Simulation summary

monoclinic gadolinium tantalum oxide (GdTaO₄) (P2/c), lanthanum on the tantalum site, 1 of 4 replaced
functional: PBEsol
theoretical widest gap near the Fermi level: 2.901 eV
theoretical gap between filled and empty levels: 0.000 eV